Computed values

strained cells' levels (r2SCAN, without spin-orbit coupling) gives chalcopyrite CuAlS2 a CBM deformation potential E_def of 4.0 eV.